Calculated properties

C-for-O substitution with extra F near the interface of a-SiO2 capping a-InGaZnO4 (model 2) (3.7 Å into the amorphous InGaZnO4 from interface 1) was studied in HSE06 (remark: one site in one model; includes a wider rearrangement of the stack; an unsure charge correction; not checked against measurements), where its F binding energy relative to interstitial F 7.0 Å into a-InGaZnO4, positive if bound, E_F at the VBM of a-InGaZnO4 equals 1.68 eV, its energy to release F to an interstitial site 7.0 Å into amorphous InGaZnO4, Fermi level at mid-gap of amorphous InGaZnO4 equals 1.68 eV and its F binding energy relative to interstitial F 7.0 Å into a-InGaZnO4, positive if bound, E_F at the CBM of a-InGaZnO4 equals 1.68 eV.